Computed values

[DFT-r2SCAN] trigonal SrPdWO6 [P312] (remark: without LO-TO splitting): ω_max(Γ) = 773 1/cm
[DFT-r2SCAN] monoclinic KNO2 [Cm]: 46 component of the elastic stiffness tensor in Voigt notation = 3.4 GPa
[DFT-r2SCAN] orthorhombic Sc4SbS2 [Cmcm]: electronic density of states N(EF) with SO coupling = 0.37 per eV per atom
[DFT-r2SCAN] trigonal BiGaTeO6 [P312], at a temperature of 600 K: 50% quantile of the κL-weighted phonon frequency distribution for a 100 nm grain size = 78 1/cm, 90% quantile of the κL-weighted phonon frequency distribution for a 100 nm grain size = 420 1/cm
[r²SCAN+U] orthorhombic MnFeGaO4 [Imma], at a temperature of 300 K: 50% quantile of the κL-weighted phonon frequency distribution for a 100 nm grain size = 90 1/cm, 90% quantile of the κL-weighted phonon frequency distribution for a 100 nm grain size = 246 1/cm
[DFT-r2SCAN] cubic NbGe [P2_13]: pressure shift rate of the highest-frequency vibrational mode = 2.8 cm-1/GPa, Gruneisen parameter of the highest phonon mode = 1.63, minimum mode Grüneisen parameter for frequencies at or above 50 cm-1 = 1.0, K = 170 GPa
[HSE06+SOC] tetragonal LaAuO [P4/nmm]: intrinsic Seebeck coefficient at 300 K = -266 uV/K, intrinsic Seebeck coefficient at 600 K = -189 uV/K, intrinsic Seebeck coefficient at 900 K = -146 uV/K
[DFT-r2SCAN] MgCd7O8 [P3m1], at 300 K: lattice thermal conductivity = 6.3 W m-1 K-1, kL (no isotope scattering) = 6.5 W m-1 K-1, κph with boundary scattering for 100 nm grains = 4.3 W m-1 K-1, lattice thermal diffusivity = 2.8 mm²/s, isochoric volumetric heat capacity = 2.22 MJ/(m³ K), heat-capacity-weighted anharmonic linewidth-to-frequency ratio in percent = 1.5